Simulation summary

| Formula | Case | Method | Remark | Result |
|---|---|---|---|---|
| bilayer α-In2Se3 with AcBbA BcCaB stacking (tetrahedral sides facing each other) | under -4% biaxial strain, stacking listed bottom to top, anions in uppercase | DFT-LDA | not checked against measurements; a layer's own planes slip at some shifts, so it may keep its form only by symmetry | VBM energy with the top-side vacuum level set to zero -6.137 eV; conduction band edge Ec relative to the vacuum level on the upper side -5.719 eV |
| HNEt2 adsorbed on hydroxylated α-Al2O3(0001), with 15.3 bridging OH per nm² | intact molecule, surface coverage 0.73 nm^-2 | RPBE-D3//r2SCAN+rVV10 | not checked against measurements | E_ads (negative for stable adsorption) -0.76 eV |
| Al(CH3CH(CH2)CH3)2* + TiF4* → Al(CH3CH(CH2)CH3)2F* + TiF3* on the Al-terminated Al3Ti(110) surface | - | optB88-vdW//rev-vdW-DF2 | the same calculation in rev-vdW-DF2 missed its lab check; the barrier may be too low, as DFT didn't follow the whole path | activation energy Ea (reference: reactants adsorbed separately) 1.12 eV |
| gas-phase reaction InH2F → InH2 + F | - | a collision-limit estimate on r2SCAN-D4//PBE0-D3(BJ) | not checked against measurements | log10 of the upper limit to the high-pressure-limit rate constant (s⁻¹) at 200 °C -37.8; log10 of the upper limit to the high-pressure-limit rate constant (s⁻¹) at 300 °C -28.3; log10 of the upper limit to the high-pressure-limit rate constant (s⁻¹) at 400 °C -21.7 |